First-principles data

crystal  system  theory  remark  energy of the transition state less that on the clean surface, both relative to the gas [eV]
the reaction SiCl4* → SiCl3* + Cl* on Si-terminated NbSi2(10-12) precovered with 13.7 Si per nm²  1.53 nm² cell  optB88-vdW//rev-vdW-DF2  the same calculation in rev-vdW-DF2 missed its lab check on clean surfaces' barriers; the layer has a lower arrangement that the search missed; it binds differently on the clean surface  -0.22
the reaction CH3CH(CH3)OH* → CH3C(CH3)OH* + H* on Ru(0001) precovered with 1.3 hfac per nm²  1.59 nm² cell, hfac: hexafluoroacetylacetonate  r²SCAN+rVV10//rev-vdW-DF2  the same calculation in rev-vdW-DF2 missed its lab check on clean surfaces' barriers; the clean surface's cell may differ in width  -0.38
reaction Ir(C2H4)2(acac)* → Ir(C2H4)2* + acac* on Ir(111) precovered with 7.4 Si per nm²  1.61 nm² cell, acac: acetylacetonate  RPBE//rev-vdW-DF2  the clean surface's value is doubtful  -1.35
Langmuir–Hinshelwood step Si₂H₆* + Br* → SiH₃SiH₂* + HBr* on Br-precovered (7.9 Br per nm²), Si-terminated TaSi₂(10-12)  1.53 nm² cell  optB88-vdW//rev-vdW-DF2  the same calculation in rev-vdW-DF2 missed its lab check on clean surfaces' barriers; the layer has a lower arrangement that the search missed; the barrier may be too high, as the path starts above the reactants' lowest state; the surface itself rearranges; the layer rearranges into a higher form than its reference, and a lower one may exist; may include a further rebuilding of the surface; the clean surface was searched harder than the layer; it binds differently on the clean surface  2.73
the reaction SiH2Cl2* → SiHCl2* + H* on Si-terminated Mo3Si(110) precovered with 8.9 Cl per nm²  1.35 nm² cell  optB88-vdW//rev-vdW-DF2  the same calculation in rev-vdW-DF2 missed its lab check on clean surfaces' barriers; the barrier may be too low, as DFT didn't follow the whole path; it binds differently on the clean surface  2.98
reaction Rh(C2H4)2(acac)* → Rh(C2H4)(acac)* + C2H4* on Rh(111) precovered with 5.7 NH per nm²  1.57 nm² cell, acac: acetylacetonate  RPBE//rev-vdW-DF2  the barrier may be far too high, as the path may not begin at the reactant's lowest pose; DFT didn't follow the whole path; it binds differently on the clean surface; the clean surface's value is doubtful  2.20
the reaction SiH2I2* → SiH2I* + I* on Si-terminated tetragonal WSi2(112) precovered with 12.9 O per nm²  1.24 nm² cell  rev-vdW-DF2  this method missed its lab check on clean surfaces' barriers; the surface itself rearranges; may include a further rebuilding of the surface; only an estimate, as no saddle converged; it binds differently on the clean surface  1.31
reaction Pt(CH3)3(Cp)* → Pt(cyclo[CCHCHCHCH])(CH3)3* + H* on Si-terminated PtSi(011) (axes b < a < c) precovered with 3.8 CH3 per nm²  1.58 nm² cell  rev-vdW-DF2  this method missed its lab check on clean surfaces' barriers; it binds differently on the clean surface  -0.29
the reaction Mo((CH3)3CN)2Cl2* → Mo((CH3)3CN)2Cl* + Cl* on Mo(110) precovered with 5.7 CH3 per nm²  1.75 nm² cell  r²SCAN+rVV10//rev-vdW-DF2  the same calculation in rev-vdW-DF2 missed its lab check on clean surfaces' barriers; the saddle has no imaginary mode on a rigid slab; the clean surface's value is doubtful  3.37
RuCl₂(CO)₃(ads) → RuCl₂(CO)₂(ads) + CO(ads) on the Al-terminated (100) surface of RuAl at a C₂H₅ precoverage of 3.7 nm⁻²  1.07 nm² cell  optB88-vdW//rev-vdW-DF2  the same calculation in rev-vdW-DF2 missed its lab check on clean surfaces' barriers; it binds differently on the clean surface  1.09
the reaction Ti(N(CH3)2)3(Cp)* → Ti(CH3NCH2)(N(CH3)2)2(Cp)* + H* on Si-terminated C54-TiSi2(111) precovered with 2.8 (Cp) per nm²  1.82 nm² cell  optB88-vdW//rev-vdW-DF2  the same calculation in rev-vdW-DF2 missed its lab check on clean surfaces' barriers; it binds differently on the clean surface  0.25
CO* → C* + O* on Si-terminated NiSi₂(111) with 15.6 Si/nm² preadsorbed  1.15 nm² cell  rev-vdW-DF2  this method missed its lab check on clean surfaces' barriers; the barrier may be too high, as the path starts above the reactants' lowest state; the surface itself rearranges; it binds differently on the clean surface  -0.54
the reaction Si2H6* → 2 SiH3* on Si-terminated tetragonal MoSi2(112) precovered with 16.9 F per nm²  1.24 nm² cell  RPBE//rev-vdW-DF2  the layer has a lower arrangement that the search missed; the surface itself rearranges; the layer rearranges into a higher form than its reference, and a lower one may exist; may include a further rebuilding of the surface; only an estimate, as no saddle converged; it binds differently on the clean surface  3.35
reaction Ni(CH2CHCH2)(Cp)* → Ni(Cp)* + CH2CHCH2* on Al/Ni-terminated NiAl(110) precovered with 4.3 C2H5 per nm²  0.94 nm² cell  r²SCAN+rVV10//rev-vdW-DF2  the same calculation in rev-vdW-DF2 missed its lab check on clean surfaces' barriers; the layer rearranges into a higher form than its reference, and a lower one may exist; DFT didn't follow the whole path; the clean surface's value is doubtful; it binds differently on the clean surface  0.51
the reaction SiHCl3* → SiHCl2* + Cl* on Co/Si-terminated CoSi(100) precovered with 1.9 (EtCp) per nm²  1.56 nm² cell  rev-vdW-DF2  this method missed its lab check on clean surfaces' barriers; DFT didn't follow the whole path; it binds differently on the clean surface; the clean surface's cell may differ in width  0.69
dissociation of Al(CH₃)₂Cl* into Al(CH₃)₂* and Cl* on the Al-terminated θ-CuAl₂(001) surface precovered with 6.8 I atoms/nm²  1.46 nm² cell  RPBE//rev-vdW-DF2  the saddle has no imaginary mode on a rigid slab; the surface itself rearranges; it binds differently on the clean surface  1.69
the reaction Si2H6* → 2 SiH3* on Ni/Si-terminated NiSi(111) precovered with 0.6 iPr-dad per nm²  1.54 nm² cell, iPr-dad: 1,4-diisopropyl-1,4-diazabutadiene  r²SCAN+rVV10//rev-vdW-DF2  the same calculation in rev-vdW-DF2 missed its lab check on clean surfaces' barriers; the clean surface's value is doubtful; the clean surface's cell may differ in width  -0.07
SiCl₄* → SiCl₃* + Cl* on a RuSi(110) slab (CsCl type, Ru/Si-terminated) with a preadsorbed Cl coverage of 6.2 nm⁻²  0.97 nm² cell  r²SCAN+rVV10//rev-vdW-DF2  the same calculation in rev-vdW-DF2 missed its lab check on clean surfaces' barriers; the search may have missed a lower arrangement of the layer; DFT didn't follow the whole path; the clean surface's value is doubtful  1.31
decomposition of surface-bound IrF₆ to surface-bound IrF₅ and F on Si-terminated IrSi(011) (b < a < c) bearing an Cl precoverage of 7.6 per nm²  1.57 nm² cell  optB88-vdW//rev-vdW-DF2  the same calculation in rev-vdW-DF2 missed its lab check on clean surfaces' barriers; the barrier may be too high, as the path starts above the reactants' lowest state; the layer rearranges into a higher form than its reference, and a lower one may exist; the saddle is mainly another motion than the bond's breaking; the clean surface's value is doubtful  2.15